Calculated properties

rev-vdW-DF2 predicts that Al(CH3)2Cl/RuAl(100) (Al termination, CO precoverage 11.2 nm⁻²) (A = 1.07 nm²) has a r(Al–C) within the adsorbate of 1.95 Å and a r(Al–Cl) within the adsorbate of 2.13 Å.